DFT results

At the r2SCAN+rVV10 with HSE06 band edges level, SbI3(0001) with a BaF2(111) overlayer shows a valence band offset of BaF2 with respect to SbI3 of -2.92 eV and a conduction band offset of BaF2 with respect to SbI3 of 3.72 eV. According to r2SCAN+rVV10 with HSE06 band edges, Zr3GeO8(001) with a ScN(100) overlayer has a valence band offset of ScN with respect to Zr3GeO8 of 2.95 eV and a conduction band offset of ScN with respect to Zr3GeO8 of -1.84 eV. At the r2SCAN+rVV10 with HSE06 band edges level, Ba2TiO4(10-1) with a K2Se(110) overlayer shows a valence band offset of K2Se with respect to Ba2TiO4 of 1.63 eV and a conduction band offset of K2Se with respect to Ba2TiO4 of -1.18 eV. At the r2SCAN+rVV10 with HSE06 band edges level, Bi2Se3O10(110) with an Ar(110) overlayer shows a valence band offset of Ar with respect to Bi2Se3O10 of -2.99 eV and a conduction band offset of Ar with respect to Bi2Se3O10 of 2.73 eV. According to r2SCAN+rVV10 with HSE06 band edges, Y6WO12(10-11) with a Si(110) overlayer, coincidence cell 3 has a valence band offset of Si with respect to Y6WO12 of 3.78 eV and a conduction band offset of Si with respect to Y6WO12 of 0.478 eV. According to r2SCAN+rVV10 with HSE06 band edges, ScCl3(0001) with a PbF2(111) overlayer has a valence band offset of PbF2 with respect to ScCl3 of 1.49 eV and a conduction band offset of PbF2 with respect to ScCl3 of 1.76 eV. According to r2SCAN+rVV10 with HSE06 band edges, InF3(01-12) with a TiS2(0001) overlayer has a valence band offset of TiS2 with respect to InF3 of 4.39 eV and a conduction band offset of TiS2 with respect to InF3 of -1.43 eV. According to r2SCAN+rVV10 with HSE06 band edges, P63mc GaN(0001)A on Fm-3m HfO2(111), fit 2 has a valence band offset of GaN with respect to HfO2 of 1.23 eV and a conduction band offset of GaN with respect to HfO2 of -1.00 eV. In the lab, the interface of GaN with HfO2 shows a valence band offset of 0.3 eV (in size) and a conduction band offset of 2.5 eV (HfO2's edge is the higher, plasma oxidation of Hf, XPS). According to r2SCAN+rVV10 with HSE06 band edges, CuBS2(103) with a MgF2(100) overlayer has a valence band offset of MgF2 with respect to CuBS2 of -5.09 eV and a conduction band offset of MgF2 with respect to CuBS2 of 1.80 eV. At the r2SCAN+rVV10 with HSE06 band edges level, Ag2ZnSnS4(001) with a hexagonal MoS2(0001) overlayer shows a valence band offset of MoS2 with respect to Ag2ZnSnS4 of -0.538 eV and a conduction band offset of MoS2 with respect to Ag2ZnSnS4 of -0.417 eV. According to r2SCAN+rVV10 with HSE06 band edges, K2MgH4(001) with an YSF(10-10) overlayer has a valence band offset of YSF with respect to K2MgH4 of -1.90 eV and a conduction band offset of YSF with respect to K2MgH4 of -2.97 eV. According to r2SCAN+rVV10 with HSE06 band edges, BaTe3(001) with a RbI(100) overlayer has a valence band offset of RbI with respect to BaTe3 of -0.0574 eV and a conduction band offset of RbI with respect to BaTe3 of 3.17 eV.